Simulation summary

[r2SCAN] Zn2(PO4)F (No. 15): mean Bader charge (Zn) = 1.47 e, mean Bader charge (P) = 3.88 e, mean Bader charge (O) = -1.51 e, mean Bader charge (F) = -0.78 e